Simulation summary

At the LDA level, CS14 (space group R-3m) (under 1 GPa) shows a frequency of the lowest Γ-point optical mode (negative values denote imaginary frequencies) of 47.99 cm-1. According to PET-OMat-S (machine-learned potential), PbSnCuSe3 (space group P21/m) has a frequency of the lowest Γ-point optical mode (negative values denote imaginary frequencies) of 28.07 cm-1. At the PET-MAD-S 1.6 (machine-learned potential) level, Pd4Zn3Ag2 (space group Immm) shows a frequency of the lowest Γ-point optical mode (negative values denote imaginary frequencies) of 50.74 cm-1. At the SevenNet-0 (machine-learned potential) level, Cs3TeO4F (space group I4/mcm) shows a frequency of the lowest Γ-point optical mode (negative values denote imaginary frequencies) of 18.39 cm-1. At the PBEsol level, V2CrMo (space group P4/mmm) shows a frequency of the lowest Γ-point optical mode (negative values denote imaginary frequencies) of 224.8 cm-1. At the PET-MAD-S 1.6 (machine-learned potential) level, Zn3SnS4 (space group Pm-3m) shows a frequency of the lowest Γ-point optical mode (negative values denote imaginary frequencies) of -55.58 cm-1. According to MACE-MPA-0 (machine-learned potential), ordered HfSi0.5Ge0.5O4 (space group Cmmm) has a frequency of the lowest Γ-point optical mode (negative values denote imaginary frequencies) of 54.71 cm-1. According to PET-OMat-S (machine-learned potential), TiPdAl (space group P63/mmc) has a frequency of the lowest Γ-point optical mode (negative values denote imaginary frequencies) of 72.28 cm-1. At the PBEsol level, NbMo2C2 (space group R-3m) shows a frequency of the lowest Γ-point optical mode (negative values denote imaginary frequencies) of 115.3 cm-1. According to MACE-MPA-0 (machine-learned potential), Ti2CoAl3 (space group Cmmm) has a frequency of the lowest Γ-point optical mode (negative values denote imaginary frequencies) of 81.12 cm-1. According to HSE06, Y2Sb (space group P4/nmm) has a frequency of the lowest Γ-point optical mode (negative values denote imaginary frequencies) of 80.53 cm-1. According to MACE-MPA-0 (machine-learned potential), Mn4FeRu3Ni4Sn4 (space group P-43m) has a frequency of the lowest Γ-point optical mode (negative values denote imaginary frequencies) of 67.98 cm-1. According to HSE06, Rh7Cd (space group Fm-3m) has a frequency of the lowest Γ-point optical mode (negative values denote imaginary frequencies) of 92.77 cm-1. According to PET-MAD-S 1.6 (machine-learned potential), Nb2Sn3Ge (space group Fdd2) has a frequency of the lowest Γ-point optical mode (negative values denote imaginary frequencies) of 51.82 cm-1. At the PET-OMat-S (machine-learned potential) level, VWCr4 (space group Pmma) shows a frequency of the lowest Γ-point optical mode (negative values denote imaginary frequencies) of 101.2 cm-1. According to MACE-MPA-0 (machine-learned potential), Ba4TiRuO8 (space group Cmmm) has a frequency of the lowest Γ-point optical mode (negative values denote imaginary frequencies) of 74.55 cm-1. At the PBEsol level, Ti2MnRh2AuGa2 (space group P-4m2) shows a frequency of the lowest Γ-point optical mode (negative values denote imaginary frequencies) of 69.14 cm-1. According to MACE-MPA-0 (machine-learned potential), SnCdZn2O4 (space group P3m1) has a frequency of the lowest Γ-point optical mode (negative values denote imaginary frequencies) of 17.48 cm-1. According to MACE-MPA-0 (machine-learned potential), IrCo2Pd2 (space group P4/n) has a frequency of the lowest Γ-point optical mode (negative values denote imaginary frequencies) of 66.07 cm-1. According to PET-OMat-S (machine-learned potential), BaPb2Te2Se (space group Immm) has a frequency of the lowest Γ-point optical mode (negative values denote imaginary frequencies) of 19.62 cm-1. At the PET-OMat-S (machine-learned potential) level, Mo7RhNi2 (space group P3m1) shows a frequency of the lowest Γ-point optical mode (negative values denote imaginary frequencies) of -55.42 cm-1. According to HSE06, Hf8Ru3Au (space group P4/mmm) has a frequency of the lowest Γ-point optical mode (negative values denote imaginary frequencies) of 36.40 cm-1. According to PET-OMAD-S (machine-learned potential), Ti2InGe (space group P4/mmm) has a frequency of the lowest Γ-point optical mode (negative values denote imaginary frequencies) of 102.9 cm-1. According to MACE-MPA-0 (machine-learned potential), ordered ZnSnP1.5Sb0.5 (space group C2) has a frequency of the lowest Γ-point optical mode (negative values denote imaginary frequencies) of 67.91 cm-1.